Simulation summary

r2SCAN meta-GGA run on Sn2Zn2Sr (space group P4/nmm) finished: density = 6.22 g/cm³
r2SCAN meta-GGA run on AuRhMg3 (space group Cmcm) (remark: elastically unstable) finished: density = 7.31 g/cm³
r²SCAN+rVV10 run on Ti4MnTe8 (space group C2/m) finished: density = 6.21 g/cm³
r²SCAN+U run on CoZnSr3O6 (space group C2/c) finished: density = 5.66 g/cm³
r²SCAN+rVV10 run on MnGeAsO (space group P4/nmm) (remark: elastically unstable) finished: density = 5.50 g/cm³
r²SCAN+rVV10 run on Pd4CaBa2Sb3 (space group P-4m2) finished: density = 7.47 g/cm³
r2SCAN meta-GGA run on Sc2IrPt3Sn4 (space group P-4m2) finished: density = 10.8 g/cm³
r2SCAN meta-GGA run on SnAl3Au4 (space group Pmm2) finished: density = 11.3 g/cm³
r²SCAN+U+rVV10 run on Mn5CuO12 (space group C2/m) finished: density = 4.71 g/cm³
r2SCAN meta-GGA run on VInMgS4 (space group Imma) finished: density = 3.61 g/cm³
r2SCAN meta-GGA run on Fe12LaB6 (space group R-3m) finished: density = 7.13 g/cm³
r2SCAN meta-GGA run on Ga10PtY2 (space group I4/mmm) finished: density = 7.25 g/cm³
r2SCAN meta-GGA run on UFe2Al10 (space group Cmcm) finished: density = 5.16 g/cm³
r2SCAN meta-GGA run on CoFeMg2La6 (space group R3m) finished: density = 5.35 g/cm³
r2SCAN meta-GGA run on Pb3Gd (space group Pm-3m) finished: density = 11.2 g/cm³
r2SCAN meta-GGA run on lithium peroxide (space group P42/mnm) (remark: elastically unstable) finished: density = 1.98 g/cm³; vs lab value: Li2O2 (P63/mmc): density = 2.31 g/cm³